A Ta_In center in tetragonal InAlP2 (#115) was studied in DFT-HSE06 (remark: spin-orbit coupling matters here, and is left out; less sure for a partly filled d or f shell; a charge may not be stable), where its ε(0/-1) − E_v equals 2.27 eV and its E_c − ε(0/-1) equals 0.00 eV.
An Al_As center in zinc-blende AlAs (spin magnetic moments of 2 and 3 μB in charge states +2 and +1, respectively) was studied in HISS (remark: one charge is never the lowest (negative U); such values missed their lab check), where its vertical emission energy for radiative capture of an electron by the defect in charge state +2 equals 1.18 eV and its vertical hole photoionization energy of the defect in charge state +2 equals 1.20 eV.
Mo2C (Pbcn) (ζ-Fe2N-type structure, axes a < c < b, in tension along [010], other stresses relaxed) was studied in RPBE (remark: past the first instability in r2SCAN), where its true tensile stress σ at ε = 12.5% equals 30.3 GPa, its true tensile stress σ at ε = 15% equals 32.2 GPa, its true tensile stress σ at ε = 17.5% equals 32.6 GPa, its true tensile stress σ at ε = 20% equals 32.3 GPa, its true tensile stress σ at ε = 22.5% equals 32.3 GPa and its true tensile stress σ at ε = 25% equals 32.3 GPa.
Within r²SCAN-D4//ωB97X-D3(BJ), the gas-phase silylation W((CH3)3CN)2(N(CH3)2)2 + SiH4 → W((CH3)3CN)2(N(CH3)2)(SiH3) + HN(CH3)2 (remark: not checked against measurements) is found to have a Δ_rH(298 K) of 46.6 kJ/mol.
Within DFT-HSE06, the N_O–C_O pair in orthorhombic HfO2 (#29) (charge 0, spin 1/2, on the O site with 4 Hf at a mean 2.18 Å and the O site with 4 Hf at a mean 2.18 Å, about C1 symmetry, nucleus: Hf with 6 O at 2.02 to 2.25 Å and 1 N at 2.53 Å, 3.6 Å from the atom with the most spin) (remark: the electron may be partly the host's own; the isotropic part lacks core polarization) is found to have a ¹⁷⁷Hf A-tensor eigenvalue of smallest magnitude of 27.5 MHz, a ¹⁷⁷Hf A-tensor eigenvalue of intermediate magnitude of 27.9 MHz and a largest-magnitude principal value of the ¹⁷⁷Hf hyperfine tensor of 35.9 MHz.
the COOH* → CO2* + H* step on a η2-CuAl(001) slab with Al/Cu termination, Miller indices referred to axes b < c < a was studied in rev-vdW-DF2 (remark: this method missed its lab check), where its E_a from the adsorbed reactant equals 0.98 eV.
Within DD-r²SCAN, a W_i center in α-Al2O3 (spin magnetic moments of 1 and 0 μB in charge states +1 and 0, respectively) (remark: such barriers missed their lab check, and real ones can be far lower) is found to have a classical thermal barrier for electron capture from the 1D configuration-coordinate model, starting charge state +1 of 0.55 eV and an electron capture barrier from Marcus theory (initial charge state +1) of 0.52 eV.
Within r²SCAN-D4/SMD//B3LYP-D4, the reaction of H3PO4 with In(OH)2(H2O)–SbH2 (model compound for InSb) that cleaves the In–Sb linkage in aqueous solution (3 additional explicit water molecules, 1 M etchant, pathway in which the metal first binds the incoming group) (remark: this method missed its lab check; includes the metal's uptake of water; the metal may hold too few waters) is found to have a G(product complex) − G(separated reactants) at 25 °C of -12.1 kJ/mol.
the reaction Si(OH)3-OSiH3 + HF + H3PO4 (aq, Si-O cleavage, SiO2 cluster model) (microsolvated by 3 additional H2O, c(preassociated etchant) = 1 mol/L, associative path) was studied in LC-ωPBE-D3(BJ)/SMD//B3LYP-D4 (remark: this method missed its lab check), where its second-intermediate free energy referenced to the free reactants (adduct, 25 °C) equals 28.7 kJ/mol.
The V_Ga–Hf_Ga pair in monoclinic Ga2O3 (charge 0, spin 1, on the Ga site with 4 O at a mean 1.84 Å and the Ga site with 4 O at a mean 1.84 Å, about C2h symmetry, nucleus: Hf with 6 O at 2.06 Å, part of the defect, 3.68 Å from the atom with the most spin) was studied in DFT-HSE06, where its atomic spin population (Voronoi partitioning) equals -0.001 electrons and its d-orbital spin population in the atom's PAW sphere equals -0.001 electrons.
Within r²SCAN on r²SCAN+rVV10 geometries, an N atom (in a molecule with no bond to the surface; bonded to H, N and C; donating an H bond to N) of intact adsorbed benzotriazole on β-Si3N4 (0001) with surface densities of 6.0 nm⁻² for NH2 and 6.0 nm⁻² for NH (coverage 0.67 × 10¹⁴ cm⁻²) is found to have a Bader atomic charge q(N) in the electronic ground state of -0.92 e, a QTAIM charge of N in the presence of the core hole, including the hole's charge of -0.95 e and a screening electrons gained by the adsorbate with the core hole (Bader count, which overstates charge transfer) of 0.12.
A Hf atom (bonded to 5 O at 2.05 to 2.27 Å and 1 H at 2.22 Å; bonded to the added H; 2.0 Å into the orthorhombic Hf0.5Zr0.5O2 from the electrode's outer plane that the polarization points towards) at interstitial H (1.4 Å outside the electrode's outer plane that the polarization points towards) in a stack of W(001)/o-Hf0.5Zr0.5O2/W(001) capacitor was studied in PBEsol ΔSCF on r²SCAN geometries (remark: atoms' shifts narrowly missed their lab check; one small model of the interface; a final state screened by an electron from the metal, up to 1 eV under the poorly screened one; the oxide's binding energies are probably too high), where its Fermi-referenced Hf 4f binding energy of the solid minus the vacuum-referenced value for HfF4 gas equals -9.29 eV.